DFT results

HgBeTe₂ [I4̄2d, no. 122], at T = 300 K by r2SCAN+rVV10 → a-axis lattice thermal conductivity of a single 100 nm grain 1.0 W m⁻¹ K⁻¹, lattice thermal conductivity κ_L of an individual 100 nm crystallite along the b axis 1.0 W m⁻¹ K⁻¹, c-axis κ_ph within one 100 nm crystallite 0.69 W m⁻¹ K⁻¹
NiPdGe [P4/nmm, no. 129] by DFT (r2SCAN) → ħω_p 3.4 eV, rms electron speed at E_F 0.62 ×10⁶ m/s, logarithmic average phonon frequency ω_log 13 meV, coupling-weighted RMS phonon energy 17 meV, Eliashberg function moment 2∫ω α²F(ω) dω 35 meV², median phonon energy weighted by α²F(ω)/ω 12 meV
YBi2Cu2O4Se2 [I4/mmm] by r2SCAN+rVV10 → thermal pressure coefficient along the a axis at 300 K 3.5 MPa/K, thermal pressure coefficient along the b axis at 300 K 3.5 MPa/K, temperature derivative of thermal pressure in the c direction at 300 K 2.0 MPa/K
Cu2HgGeTe3S [Cm] by r2SCAN+SOC (remark: The undoped crystal's own electrons and holes change the coefficient by 10 μV/K or more up to 10²⁰ per cm³ at 300 K, up to 10²⁰ at 600 K and up to 10²⁰ at 900 K, and the second set's often at heavier doping and lower temperature too. Those values, of which some even have their sign reversed, hang on the overlap, and on giving electrons and holes the same relaxation time. r2SCAN can close a real gap. HSE06 gives these bands a gap of 0.27 eV) → lowest principal conductivity over scattering time at 300 K without doping 3.0 ×10¹⁸ per Ω m s, lowest principal conductivity over scattering time at 600 K without doping 4.4 ×10¹⁸ per Ω m s, lowest principal conductivity over scattering time at 900 K without doping 6.7 ×10¹⁸ per Ω m s
NaCl-type strontium monotelluride by r2SCAN+rVV10 → Sr RMS displacement per axis at 298 K 0.110 angstrom, Te RMS displacement per axis at 298 K 0.105 angstrom
MnPtSbO₆ [Pc, no. 7] by hybrid DFT (HSE06) → optical dielectric constant 5.89, refractive index (RI) 2.43, optical anisotropy Δn 0.211, electronic zero-frequency reflectivity R(0) 0.173, optical polarizability 14.6 Å³ per formula unit
2H-CuGaO2 [P63/mmc], holes by HSE06+SOC → S (600 K, doping 1e+18 cm⁻³) 866 μV K⁻¹, S (600 K, doping 1e+19 cm⁻³) 668 μV K⁻¹, S (600 K, doping 1e+20 cm⁻³) 469 μV K⁻¹, S (600 K, doping 1e+21 cm⁻³) 268 μV K⁻¹
Li₂PdF₆ [P4₂/mnm, no. 136] by DFT (r2SCAN) → highest polar LO phonon frequency 654 cm-1
MgCd₂Se₂S [Cmc2₁, no. 36] by r2SCAN+rVV10 and r2SCAN → band center of the strongest IR absorption 278 cm-1, absolute infrared intensity of the most intense band 309 km/mol, total integrated IR intensity 1446 km/mol, highest polar LO phonon frequency 373 cm-1
ScAg₃ [Pmmn, no. 59] by DFT (r2SCAN) → ħω_ph at 50% of cumulative ρ(77 K) 11 meV
Ag2HgSnS4 [I-42m], electrons by r2SCAN+SOC (remark: The undoped crystal's own electrons and holes change the coefficient by 10 μV/K or more up to 10¹⁸ per cm³ at 600 K and up to 10¹⁹ at 900 K, and the second set's often at heavier doping and lower temperature too. Those values hang on the gap, and on giving electrons and holes the same relaxation time. r2SCAN usually makes a gap too narrow. HSE06 gives these bands a gap of 0.96 eV) → S (300 K, doping 1e+18 cm⁻³) -185 μV K⁻¹, S (300 K, doping 1e+19 cm⁻³) -66 μV K⁻¹, S (300 K, doping 1e+20 cm⁻³) -25 μV K⁻¹
BaLaF₅ [C2/c, no. 15] by DFT (r2SCAN) (remark: has imaginary modes; without LO-TO splitting) → top zone-centre optical mode 419 cm-1
CaPd2F6 [C2/c], electrons by HSE06+SOC → S (300 K, doping 1e+18 cm⁻³) -688 μV K⁻¹, S (300 K, doping 1e+19 cm⁻³) -490 μV K⁻¹, S (300 K, doping 1e+20 cm⁻³) -294 μV K⁻¹, S (300 K, doping 1e+21 cm⁻³) -116 μV K⁻¹
ZnScAlS₄ [Imma, no. 74] by DFT (r2SCAN) → Zn RMS displacement per axis at 0 K 0.047 angstrom, Sc RMS displacement per axis at 0 K 0.047 angstrom, Al RMS displacement per axis at 0 K 0.054 angstrom, S RMS displacement per axis at 0 K 0.049 angstrom
alpha-platinic oxide [P6₃mc, no. 186] by r2SCAN and r2SCAN+rVV10 (remark: signs depend on the cell's orientation) → r33 (electronic contribution) 0.95 pm/V, r51 (electronic contribution) 0.59 pm/V, r13 (electronic contribution) 0.22 pm/V
thorium oxide selenide (ThOSe) [P4/nmm, no. 129] by DFT (r2SCAN) → distance between the nearest thorium and oxygen atoms 2.42 angstrom, distance between the nearest thorium and selenium atoms 3.11 angstrom
L12 ScGa₃ [Pm3̄m, no. 221] by DFT (r2SCAN) → superconducting Tc (mu* = 0.10) 3.6 K, superconducting Tc (mu* = 0.16) 1.4 K
BaSrCa₂Sb₂O [I4mm, no. 107], at T = 600 K by r2SCAN+rVV10 → median group velocity of heat-carrying phonons along the direction of highest thermal conductivity 2.0 km/s, median lifetime of the phonons responsible for heat conduction along the easiest heat-flow direction 6.3 ps
Rb₂Al₂Sb₂O₇ [P3̄m1, no. 164], hole carriers by r2SCAN+SOC → S (300 K, doping 1e+18 cm⁻³) 755 μV K⁻¹, S (300 K, doping 1e+19 cm⁻³) 557 μV K⁻¹, S (300 K, doping 1e+20 cm⁻³) 358 μV K⁻¹, S (300 K, doping 1e+21 cm⁻³) 159 μV K⁻¹
NaPd₃Si₂ [Imm2, no. 44], hole carriers by r2SCAN+SOC (remark: The undoped crystal's own electrons and holes change the coefficient by 10 μV/K or more up to 10²¹ per cm³ at 300 K, up to 10²¹ at 600 K and up to 10²¹ at 900 K, and the second set's often at heavier doping and lower temperature too. Those values, of which some even have their sign reversed, hang on the overlap, and on giving electrons and holes the same relaxation time. HSE06 gives these bands no gap) → S (900 K, doping 1e+18 cm⁻³) -18 μV K⁻¹, S (900 K, doping 1e+19 cm⁻³) -18 μV K⁻¹, S (900 K, doping 1e+20 cm⁻³) -19 μV K⁻¹, S (900 K, doping 1e+21 cm⁻³) -20 μV K⁻¹
Sr3BiAlO6 [P21/c], at 600 K by DFT (r2SCAN) → κ_ph ∥ a 2.2 W m⁻¹ K⁻¹, lattice thermal conductivity along the b axis 1.6 W m⁻¹ K⁻¹, lattice thermal conductivity along [001] 2.3 W m⁻¹ K⁻¹
SmBS₃ [Pna2₁, no. 33], at T = 600 K by DFT (r2SCAN) → phonon thermal conductivity (κ_ph) 0.93 W m⁻¹ K⁻¹, κ_L (isotopically pure) 0.93 W m⁻¹ K⁻¹, polycrystalline lattice thermal conductivity (100 nm grain size) 0.80 W m⁻¹ K⁻¹, lattice component of thermal diffusivity 0.47 mm²/s, volumetric heat capacity at constant volume 1.95 MJ/(m³ K), heat-capacity-weighted anharmonic linewidth-to-frequency ratio in percent 6.2
W₃MoSe₈ [P6̄m2, no. 187], at T = 600 K by r2SCAN+rVV10 → median velocity of phonons carrying heat along the worst-conducting direction 1.3 km/s, median lifetime of phonons carrying heat along the worst-conducting direction 110 ps
La₄N₂S₃ [C2/c, no. 15], at T = 300 K by DFT (r2SCAN) → a-axis lattice thermal conductivity of a single 100 nm grain 1.1 W m⁻¹ K⁻¹, lattice thermal conductivity κ_L of an individual 100 nm crystallite along the b axis 1.4 W m⁻¹ K⁻¹, c-axis κ_ph within one 100 nm crystallite 1.4 W m⁻¹ K⁻¹